Simulation summary

A Ga atom (bonded to 4 O at 1.80 to 1.90 Å) (the lower in coupling of 2 such) in amorphous Ga-Zn oxide (Ga:Zn = 1:1) (defect-free, quenched sample 4) was studied in HSE06 on r2SCAN geometries (remark: such values missed their lab check; a learned potential made the glass), where its ⁷¹Ga quadrupole coupling constant (C_Q) equals -12.8 MHz.
Within HSE06 on r2SCAN geometries, a Ga atom (with a share of the trapped electrons; neighbours O at 1.89, 1.91 and 1.92 Å; nearest metal Ga at 2.55 Å; 1.58 Å from the defect) at an O vacancy holding one H (charge -1; as H on metal; the missing O was bonded to 3 Ga; nearest metals Ga at 1.6 Å, Ga at 1.7 Å, Ga at 2.2 Å, Zn at 3.3 Å and Ga at 3.5 Å) in a-Ga-Zn-O (cation ratio Ga:Zn = 2:1) (remark: such values missed their lab check; a learned potential made the glass; metals trap two of the electrons) is found to have a ⁷¹Ga quadrupole coupling constant (C_Q) of -21.7 MHz and an EFG asymmetry parameter η of 0.41.
Within r2SCAN, a Ga atom (with a share of the trapped electrons; neighbours O at 1.90, 1.93 and 2.05 Å; nearest metal Ga at 2.49 Å; 1.74 Å from the defect) at an O vacancy (charge 0; the missing O was bonded to 3 Ga; nearest metals Ga at 1.5 Å, Ga at 1.7 Å, Ga at 2.4 Å, Ga at 3.1 Å and Ga at 3.4 Å) in a-Ga-Zn-O (cation ratio Ga:Zn = 5:1) (remark: such values missed their lab check; a learned potential made the glass) is found to have a ⁷¹Ga quadrupole coupling constant (C_Q) of -35.4 MHz and an EFG asymmetry parameter η of 0.55.
A Ga atom (with a share of the trapped electrons; neighbours O at 1.89, 1.93 and 1.96 Å; nearest metal Ga at 2.63 Å; 1.49 Å from the defect) at an O vacancy (charge 0; the missing O was bonded to 3 Ga; nearest metals Ga at 1.5 Å, Ga at 1.5 Å, Ga at 2.4 Å, Ga at 3.0 Å and Ga at 3.0 Å) in a-In-Ga-O (cation ratio In:Ga = 1:2) was studied in LAK on r2SCAN geometries (remark: such values missed their lab check; a learned potential made the glass), where its ⁷¹Ga quadrupole coupling constant (C_Q) equals 11.2 MHz and its EFG asymmetry parameter η equals 0.25.